DFT results

WOCl4 on clean Rh(111), coverage 1.01 per nm², intact by rev-vdW-DF2 (remark: partly dissociated, with a bond stretched by over 18%; at best metastable, as a reacted form is lower in r2SCAN+rVV10) => min. d(W–Rh), adsorbate W to surface Rh 2.47 Å